Relaxed structures from a DFT study of interstitial Ag at the Lomer edge dislocation in Ge (Fd-3m)

They can include metastable forms and reference structures, such as a clean host or a free molecule. Learned potentials proposed many of the starting structures, and made any amorphous part.

The defect in the dipole's cell (AgGe560, charge +1), relaxed in r2SCAN:
561
Lattice="19.962 -20.1924 -2.0262 19.9653 20.1924 1.9898 0 0 16.0607" pbc="T T T"
Ge 20.056 -18.035 -0.018
Ge 18.176 -16.551 -0.018
Ge 22.159 -16.589 -0.021
Ge 20.488 -12.273 -0.019
Ge 24.502 -12.268 -0.024
Ge 16.581 -12.222 -0.016
Ge 12.659 -12.094 -0.012
Ge 10.648 -10.768 -0.009
Ge 14.661 -10.77 -0.014
Ge 18.554 -10.801 -0.017
Ge 22.497 -10.821 -0.022
Ge 26.571 -10.844 -0.025
Ge 8.652 -6.776 -0.008
Ge 12.642 -6.776 -0.011
Ge 16.514 -6.613 -0.013
Ge 20.384 -6.496 -0.019
Ge 24.418 -6.45 -0.025
Ge 28.552 -6.298 -0.043
Ge 32.691 -6.319 -0.03
Ge 10.647 -5.476 -0.009
Ge 6.79 -5.266 -0.007
Ge 14.504 -5.268 -0.011
Ge 18.347 -5.059 -0.016
Ge 22.32 -5.032 -0.021
Ge 34.85 -4.966 -0.025
Ge 26.383 -4.945 -0.028
Ge 30.626 -4.786 -0.009
Ge 9.4 -1.312 -0.009
Ge 11.889 -1.313 -0.009
Ge 5.645 -0.821 -0.003
Ge 15.64 -0.821 -0.013
Ge 1.621 -0.745 -0.001
Ge 19.663 -0.742 -0.015
Ge 23.692 -0.683 -0.014
Ge 37.515 -0.693 -0.033
Ge 33.417 -0.559 -0.028
Ge 27.781 -0.498 0.005
Ge 19.694 -19.443 1.989
Ge 22.338 -15.155 1.987
Ge 18.358 -15.134 1.99
Ge 20.395 -13.699 1.988
Ge 24.427 -13.734 1.984
Ge 16.514 -13.591 1.993
Ge 10.648 -9.432 1.998
Ge 14.661 -9.431 1.994
Ge 18.553 -9.407 1.992
Ge 22.496 -9.369 1.985
Ge 26.57 -9.334 1.979
Ge 30.61 -9.327 1.977
Ge 8.637 -8.105 2
Ge 12.658 -8.106 1.996
Ge 16.584 -7.984 1.994
Ge 20.481 -7.924 1.989
Ge 24.495 -7.916 1.984
Ge 28.584 -7.812 1.977
Ge 10.646 -4.175 1.998
Ge 6.875 -3.906 2
Ge 14.417 -3.907 1.996
Ge 18.163 -3.641 1.99
Ge 22.14 -3.598 1.987
Ge 26.252 -3.488 1.982
Ge 34.97 -3.497 1.978
Ge 30.619 -3.219 1.979
Ge 8.874 -2.599 1.998
Ge 12.417 -2.601 1.998
Ge 5.2 -2.218 2.003
Ge 16.09 -2.218 1.993
Ge 20.035 -2.151 1.99
Ge 24.053 -2.106 1.987
Ge 37.165 -2.111 1.973
Ge 28.221 -1.965 1.977
Ge 32.999 -1.973 1.977
Ge 8.277 1.973 2.002
Ge 13.009 1.972 1.996
Ge 4.112 2.114 2.006
Ge 17.174 2.116 1.993
Ge 21.193 2.163 1.992
Ge 25.132 2.241 1.996
Ge 36.07 2.22 1.974
Ge 28.833 2.604 1.983
Ge 32.38 2.584 1.973
Ge 10.642 3.242 1.999
Ge 6.307 3.499 2.002
Ge 14.978 3.497 1.997
Ge 19.09 3.604 1.993
Ge 23.061 3.659 1.992
Ge 26.828 3.908 1.982
Ge 34.381 3.894 1.975
Ge 30.613 4.168 1.978
Ge 8.622 7.83 2.001
Ge 12.674 7.825 2
Ge 16.765 7.91 2.002
Ge 20.762 7.933 1.996
Ge 24.671 7.985 1.987
Ge 28.602 8.1 1.983
Ge 10.649 9.335 2.002
Ge 14.7 9.324 2.009
Ge 18.755 9.374 1.999
Ge 22.698 9.402 1.988
Ge 26.599 9.425 1.985
Ge 24.747 13.581 1.984
Ge 16.855 13.73 1.998
Ge 20.877 13.698 1.991
Ge 22.913 15.134 1.987
Ge 18.94 15.157 1.992
Ge 20.056 -18.035 3.996
Ge 18.176 -16.551 3.996
Ge 22.158 -16.589 3.993
Ge 20.488 -12.273 3.996
Ge 24.502 -12.265 3.991
Ge 16.581 -12.222 4.003
Ge 12.659 -12.094 4.003
Ge 10.648 -10.768 4.005
Ge 14.661 -10.77 4.002
Ge 18.553 -10.801 4
Ge 22.496 -10.82 3.993
Ge 26.571 -10.837 3.99
Ge 8.651 -6.775 4.007
Ge 12.642 -6.775 4.003
Ge 16.515 -6.613 4.001
Ge 20.386 -6.495 3.995
Ge 24.42 -6.449 3.991
Ge 28.556 -6.295 3.988
Ge 32.667 -6.303 3.986
Ge 10.646 -5.476 4.005
Ge 6.788 -5.266 4.007
Ge 14.505 -5.268 4.004
Ge 18.349 -5.059 3.998
Ge 22.325 -5.033 3.994
Ge 26.391 -4.951 3.991
Ge 34.829 -4.96 3.984
Ge 30.609 -4.767 3.987
Ge 9.4 -1.312 4.006
Ge 11.89 -1.313 4.005
Ge 5.643 -0.821 4.011
Ge 15.645 -0.822 4
Ge 1.615 -0.746 4.013
Ge 19.674 -0.744 3.998
Ge 23.713 -0.688 3.994
Ge 37.505 -0.692 3.98
Ge 33.399 -0.554 3.983
Ge 27.817 -0.548 3.99
Ge 7.869 0.556 4.009
Ge 13.419 0.556 4.002
Ge 3.768 0.696 4.012
Ge 17.518 0.697 3.999
Ge 21.557 0.751 3.995
Ge 25.584 0.832 3.993
Ge 35.628 0.822 3.981
Ge 29.36 1.309 3.988
Ge 31.853 1.302 3.986
Ge 10.644 4.778 4.007
Ge 6.438 4.962 4.009
Ge 14.851 4.959 4.004
Ge 18.918 5.035 4.001
Ge 22.888 5.074 3.995
Ge 26.746 5.269 3.989
Ge 34.469 5.254 3.985
Ge 30.615 5.468 3.987
Ge 8.594 6.312 4.008
Ge 12.694 6.309 4.007
Ge 16.829 6.447 4.006
Ge 20.852 6.502 3.998
Ge 24.735 6.613 3.992
Ge 28.617 6.767 3.989
Ge 32.61 6.768 3.985
Ge 14.696 10.844 4.005
Ge 18.762 10.827 4.002
Ge 22.702 10.797 3.994
Ge 26.6 10.765 3.991
Ge 24.676 12.212 3.992
Ge 16.762 12.271 4.005
Ge 20.774 12.273 3.997
Ge 12.682 12.363 4.009
Ge 19.117 16.592 3.999
Ge 23.094 16.551 3.995
Ge 21.219 18.039 3.995
Ge 19.698 -19.443 6.003
Ge 22.337 -15.155 6.001
Ge 18.356 -15.134 6.005
Ge 20.394 -13.699 6.003
Ge 24.427 -13.734 5.998
Ge 16.51 -13.594 6.012
Ge 10.647 -9.432 6.012
Ge 14.66 -9.43 6.009
Ge 18.554 -9.404 6.007
Ge 22.496 -9.368 6.001
Ge 26.57 -9.334 6
Ge 30.611 -9.327 5.996
Ge 8.636 -8.106 6.014
Ge 12.657 -8.106 6.011
Ge 16.584 -7.983 6.008
Ge 20.482 -7.922 6.004
Ge 24.495 -7.916 5.999
Ge 28.584 -7.812 5.999
Ge 10.646 -4.175 6.013
Ge 6.875 -3.906 6.014
Ge 14.417 -3.907 6.011
Ge 18.163 -3.642 6.005
Ge 22.14 -3.599 6.002
Ge 26.252 -3.488 5.999
Ge 34.97 -3.497 5.99
Ge 30.619 -3.22 5.995
Ge 8.874 -2.599 6.013
Ge 12.417 -2.601 6.013
Ge 5.2 -2.219 6.017
Ge 16.09 -2.218 6.008
Ge 20.035 -2.152 6.006
Ge 24.052 -2.106 6.002
Ge 37.164 -2.111 5.986
Ge 28.221 -1.965 6.003
Ge 32.999 -1.973 5.99
Ge 8.277 1.972 6.016
Ge 13.009 1.971 6.009
Ge 4.112 2.114 6.019
Ge 17.175 2.115 6.005
Ge 21.195 2.161 6
Ge 25.132 2.241 5.989
Ge 36.07 2.22 5.988
Ge 28.833 2.604 5.992
Ge 32.38 2.583 5.999
Ge 10.641 3.241 6.013
Ge 6.307 3.498 6.016
Ge 14.978 3.496 6.01
Ge 19.093 3.6 6.005
Ge 23.062 3.658 5.998
Ge 26.829 3.908 5.996
Ge 34.381 3.894 5.995
Ge 30.613 4.168 5.996
Ge 8.62 7.834 6.014
Ge 12.67 7.832 6.012
Ge 16.756 7.919 6.009
Ge 20.761 7.933 5.998
Ge 24.67 7.986 5.996
Ge 28.602 8.1 5.995
Ge 10.645 9.343 6.013
Ge 14.688 9.341 6.01
Ge 18.753 9.375 6.004
Ge 22.697 9.402 5.999
Ge 26.598 9.424 5.997
Ge 24.744 13.582 5.999
Ge 16.84 13.739 6.009
Ge 20.87 13.701 6.004
Ge 22.908 15.134 6.002
Ge 18.93 15.158 6.005
Ge 20.055 -18.034 8.011
Ge 18.174 -16.55 8.011
Ge 22.158 -16.589 8.008
Ge 20.488 -12.273 8.011
Ge 24.501 -12.268 8.006
Ge 16.583 -12.219 8.016
Ge 12.658 -12.092 8.018
Ge 10.646 -10.767 8.02
Ge 14.661 -10.769 8.017
Ge 18.555 -10.799 8.014
Ge 22.497 -10.821 8.008
Ge 26.571 -10.844 8.004
Ge 8.652 -6.776 8.021
Ge 12.641 -6.776 8.018
Ge 16.514 -6.613 8.016
Ge 20.385 -6.495 8.01
Ge 24.418 -6.45 8.008
Ge 28.552 -6.298 8.02
Ge 32.691 -6.319 8.001
Ge 10.646 -5.476 8.02
Ge 6.79 -5.267 8.021
Ge 14.504 -5.268 8.018
Ge 18.346 -5.059 8.013
Ge 22.32 -5.032 8.011
Ge 34.851 -4.967 7.992
Ge 26.383 -4.946 8.01
Ge 30.627 -4.787 7.982
Ge 9.399 -1.312 8.02
Ge 11.889 -1.313 8.02
Ge 5.645 -0.821 8.025
Ge 15.64 -0.821 8.014
Ge 1.62 -0.745 8.026
Ge 19.663 -0.742 8.011
Ge 23.693 -0.684 8.004
Ge 37.515 -0.693 7.992
Ge 33.417 -0.559 7.994
Ge 27.78 -0.497 7.975
Ge 7.869 0.557 8.023
Ge 13.416 0.557 8.017
Ge 3.771 0.696 8.027
Ge 17.512 0.699 8.013
Ge 21.544 0.757 8.009
Ge 35.636 0.822 7.995
Ge 25.546 0.857 7.999
Ge 29.356 1.325 8.008
Ge 31.853 1.291 8.008
Ge 10.643 4.778 8.019
Ge 6.437 4.961 8.023
Ge 14.849 4.959 8.015
Ge 18.915 5.036 8.009
Ge 22.873 5.091 7.991
Ge 34.463 5.25 8.006
Ge 26.743 5.275 7.999
Ge 30.611 5.469 8.003
Ge 8.593 6.312 8.02
Ge 12.692 6.309 8.016
Ge 16.827 6.447 8.011
Ge 20.841 6.513 8.003
Ge 24.73 6.617 8.002
Ge 28.614 6.771 8.003
Ge 32.607 6.768 8.001
Ge 14.696 10.844 8.016
Ge 18.764 10.822 8.011
Ge 22.702 10.795 8.006
Ge 26.599 10.764 8.004
Ge 24.675 12.211 8.005
Ge 16.764 12.268 8.012
Ge 20.774 12.272 8.009
Ge 12.682 12.362 8.015
Ge 19.117 16.592 8.012
Ge 23.094 16.551 8.009
Ge 21.218 18.038 8.009
Ge 19.703 -19.441 10.019
Ge 22.337 -15.156 10.017
Ge 18.356 -15.135 10.02
Ge 20.394 -13.7 10.018
Ge 24.426 -13.736 10.013
Ge 16.513 -13.591 10.024
Ge 10.648 -9.432 10.027
Ge 14.661 -9.43 10.024
Ge 18.555 -9.404 10.022
Ge 22.497 -9.37 10.016
Ge 26.573 -9.341 10.013
Ge 30.623 -9.343 10.009
Ge 8.636 -8.106 10.029
Ge 12.658 -8.106 10.026
Ge 16.585 -7.983 10.024
Ge 20.483 -7.923 10.019
Ge 24.499 -7.92 10.013
Ge 28.594 -7.831 10.015
Ge 10.644 -4.176 10.028
Ge 6.879 -3.908 10.029
Ge 14.41 -3.909 10.026
Ge 18.146 -3.643 10.02
Ge 22.1 -3.6 10.019
Ge 26.156 -3.493 10.021
Ge 35.063 -3.525 10.004
Ge 30.923 -3.366 10.041
Ge 8.875 -2.599 10.027
Ge 12.413 -2.6 10.028
Ge 5.207 -2.218 10.032
Ge 16.079 -2.216 10.023
Ge 20.009 -2.147 10.022
Ge 23.993 -2.096 10.017
Ge 37.212 -2.113 10.002
Ge 33.127 -1.995 10.005
Ge 8.276 1.972 10.031
Ge 13.005 1.972 10.024
Ge 4.112 2.114 10.034
Ge 17.165 2.118 10.019
Ge 21.178 2.168 10.013
Ge 36.068 2.22 10.002
Ge 25.076 2.296 9.972
Ge 28.818 2.616 10.01
Ge 32.36 2.571 10.023
Ge 10.64 3.243 10.027
Ge 6.306 3.499 10.03
Ge 14.972 3.499 10.023
Ge 19.079 3.608 10.019
Ge 23.021 3.696 10
Ge 26.814 3.919 10.008
Ge 34.368 3.884 10.016
Ge 30.606 4.17 10.013
Ge 8.622 7.829 10.028
Ge 12.674 7.825 10.024
Ge 16.765 7.909 10.016
Ge 20.764 7.929 10.015
Ge 24.668 7.985 10.011
Ge 28.599 8.101 10.011
Ge 10.649 9.334 10.025
Ge 14.7 9.324 10.012
Ge 18.757 9.371 10.017
Ge 22.697 9.402 10.013
Ge 26.596 9.425 10.012
Ge 24.747 13.58 10.013
Ge 16.856 13.728 10.019
Ge 20.877 13.697 10.018
Ge 22.913 15.134 10.016
Ge 18.94 15.156 10.018
Ge 27.931 -1.806 10.054
Ge 20.055 -18.034 12.028
Ge 18.174 -16.55 12.028
Ge 22.158 -16.589 12.024
Ge 20.488 -12.273 12.027
Ge 24.501 -12.27 12.022
Ge 16.583 -12.219 12.03
Ge 12.658 -12.092 12.034
Ge 10.646 -10.767 12.035
Ge 14.661 -10.769 12.032
Ge 18.555 -10.799 12.03
Ge 22.497 -10.822 12.023
Ge 26.571 -10.847 12.02
Ge 8.655 -6.777 12.037
Ge 12.643 -6.776 12.034
Ge 16.515 -6.613 12.032
Ge 20.388 -6.496 12.026
Ge 24.43 -6.456 12.022
Ge 32.82 -6.442 12.016
Ge 28.6 -6.309 12.019
Ge 10.648 -5.476 12.036
Ge 6.795 -5.266 12.037
Ge 14.505 -5.267 12.034
Ge 18.348 -5.058 12.029
Ge 22.325 -5.032 12.026
Ge 26.401 -4.951 12.021
Ge 30.806 -4.955 12.017
Ge 34.898 -4.981 12.014
Ag 29.65 -2.23 12.014
Ge 9.397 -1.313 12.036
Ge 11.885 -1.314 12.036
Ge 5.646 -0.821 12.041
Ge 15.629 -0.821 12.031
Ge 1.624 -0.746 12.043
Ge 19.635 -0.74 12.028
Ge 23.635 -0.681 12.025
Ge 37.523 -0.694 12.01
Ge 33.435 -0.562 12.013
Ge 27.498 -0.351 12.022
Ge 7.87 0.557 12.039
Ge 13.409 0.558 12.033
Ge 3.772 0.697 12.043
Ge 17.495 0.703 12.029
Ge 21.507 0.764 12.026
Ge 35.645 0.825 12.011
Ge 25.36 0.989 12.024
Ge 29.286 1.306 12.018
Ge 31.816 1.252 12.016
Ge 10.643 4.777 12.036
Ge 6.437 4.96 12.039
Ge 14.849 4.958 12.032
Ge 18.912 5.039 12.028
Ge 22.875 5.086 12.025
Ge 26.736 5.275 12.02
Ge 34.465 5.256 12.015
Ge 30.609 5.476 12.017
Ge 8.594 6.311 12.037
Ge 12.694 6.308 12.033
Ge 16.824 6.452 12.03
Ge 20.842 6.511 12.027
Ge 24.727 6.62 12.021
Ge 28.61 6.772 12.019
Ge 32.607 6.771 12.016
Ge 14.724 10.812 12.017
Ge 18.773 10.817 12.026
Ge 22.706 10.793 12.022
Ge 26.6 10.763 12.02
Ge 24.677 12.211 12.021
Ge 12.72 12.314 12.008
Ge 16.776 12.261 12.025
Ge 20.78 12.271 12.024
Ge 23.108 16.549 12.024
Ge 19.152 16.585 12.027
Ge 21.237 18.039 12.024
Ge 19.699 -19.443 14.036
Ge 22.337 -15.156 14.033
Ge 18.357 -15.134 14.036
Ge 20.394 -13.7 14.034
Ge 24.426 -13.736 14.03
Ge 16.51 -13.594 14.035
Ge 10.648 -9.432 14.044
Ge 14.661 -9.43 14.04
Ge 18.555 -9.405 14.038
Ge 22.497 -9.37 14.031
Ge 26.573 -9.341 14.027
Ge 30.623 -9.342 14.026
Ge 8.637 -8.106 14.045
Ge 12.658 -8.106 14.042
Ge 16.585 -7.983 14.04
Ge 20.483 -7.923 14.035
Ge 24.499 -7.92 14.031
Ge 28.594 -7.831 14.022
Ge 10.645 -4.176 14.044
Ge 6.879 -3.907 14.046
Ge 14.411 -3.908 14.042
Ge 18.146 -3.643 14.036
Ge 22.101 -3.6 14.032
Ge 26.158 -3.493 14.021
Ge 35.063 -3.524 14.024
Ge 30.922 -3.366 13.993
Ge 8.876 -2.599 14.044
Ge 12.413 -2.6 14.044
Ge 5.208 -2.217 14.049
Ge 16.08 -2.216 14.038
Ge 20.01 -2.147 14.035
Ge 23.993 -2.095 14.034
Ge 37.211 -2.114 14.018
Ge 33.126 -1.995 14.021
Ge 27.938 -1.81 13.987
Ge 8.277 1.973 14.047
Ge 13.005 1.972 14.041
Ge 17.164 2.118 14.039
Ge 21.177 2.169 14.038
Ge 36.068 2.22 14.021
Ge 28.818 2.615 14.027
Ge 32.36 2.571 14.01
Ge 10.64 3.243 14.044
Ge 6.306 3.499 14.047
Ge 14.972 3.499 14.042
Ge 19.078 3.608 14.039
Ge 26.813 3.919 14.03
Ge 34.368 3.884 14.015
Ge 30.605 4.17 14.021
Ge 8.623 7.829 14.045
Ge 12.677 7.823 14.043
Ge 16.762 7.914 14.04
Ge 20.764 7.929 14.036
Ge 24.668 7.985 14.032
Ge 28.599 8.101 14.027
Ge 10.653 9.33 14.044
Ge 14.696 9.331 14.041
Ge 18.757 9.373 14.038
Ge 22.697 9.403 14.032
Ge 26.596 9.425 14.029
Ge 24.754 13.579 14.029
Ge 16.89 13.715 14.039
Ge 20.893 13.693 14.035
Ge 22.923 15.134 14.032
Ge 18.962 15.155 14.036
Ge 4.112 2.114 14.051
Ge 25.074 2.298 14.075
Ge 23.02 3.698 14.051
Ge 13.416 0.558 16.049
Ge 17.512 0.7 16.045
Ge 21.543 0.759 16.043
Ge 35.636 0.822 16.028
Ge 25.546 0.857 16.047
Ge 29.356 1.324 16.028
Ge 31.853 1.29 16.024
Ge 14.85 4.959 16.05
Ge 18.913 5.039 16.048
Ge 26.742 5.275 16.04
Ge 34.463 5.25 16.024
Ge 30.611 5.47 16.031
Ge 24.73 6.617 16.04
Ge 28.614 6.771 16.035
Ge 32.607 6.768 16.03
Ge 18.773 10.818 16.049
Ge 22.706 10.793 16.041
Ge 26.601 10.763 16.037
Ge 24.678 12.211 16.038
Ge 20.78 12.272 16.044
Ge 23.108 16.549 16.041
Ge 19.152 16.585 16.045
Ge 21.237 18.039 16.041
Ge 7.87 0.557 16.055
Ge 3.771 0.697 16.059
Ge 10.644 4.777 16.052
Ge 6.438 4.961 16.055
Ge 22.871 5.092 16.058
Ge 8.594 6.311 16.053
Ge 12.694 6.308 16.053
Ge 16.824 6.452 16.05
Ge 20.84 6.515 16.052
Ge 14.723 10.813 16.065
Ge 12.719 12.315 16.076
Ge 16.776 12.262 16.053
